formula; theory; remark; log10 of the desorption rate constant in s⁻¹ (200 °C); log10 of the desorption rate constant in s⁻¹ (300 °C); log10 of the desorption rate constant in s⁻¹ (400 °C)
SiI2 adsorbed on NiSi(111) exposing both Ni and Si atoms; detailed balance with unit sticking on RPBE//rev-vdW-DF2; "the same calculation in rev-vdW-DF2 missed its lab check on binding energies; the surface itself rearranges; a bond is so stretched that an adsorbate may be little more than its pieces; some starts fell apart, so it may be short-lived"; -0.9; 2.2; 4.4
Al(CH3)2Cl(ads) on Rh(111); detailed balance with unit sticking on RPBE//rev-vdW-DF2; "the same calculation in rev-vdW-DF2 missed its lab check on binding energies; some starts fell apart, so it may be short-lived"; 11.6; 12.6; 13.4